Calculated properties

| Compound | Space group | Functional | Remark | Result |
|---|---|---|---|---|
| hexagonal Ho(OH)$_{3}$ | - | DFT-r2SCAN | without LO-TO splitting | highest Γ-point phonon frequency 3798 cm-1 |
| Pd2ZrO6 | P-31m | DFT-HSE06 | - | high-frequency relative permittivity 7.25; refraction index 2.69; birefringence 0.335; optical reflectivity at photon energies below E$_{g}$ 0.210; electronic polarisability 16.4 Å³ per formula unit |